| Compound | Symmetry | Case | Functional | PBE+MBD volume per atom [Å3/atom] | Lattice energy (PBE+MBD) [kJ mol⁻¹] |
|---|---|---|---|---|---|
| C6Cl6 | P-1 | scheme: MBD, parts: molecules | PBE+MBD | 20.13 | 72.6 |